At the ωB97M-V//ωB97X-D3(BJ) level, gaseous SiF(NH2) (name: amidofluorosilicon) (remark: the ion is at best metastable) shows a Si 3p AO contribution to the excess-electron MO (optimized anion) of 90 %, a F 2p AO contribution to the excess-electron MO (optimized anion) of 5 % and a root-mean-square radius of the excess electron's orbital at the optimized anion geometry of 2.2 Å.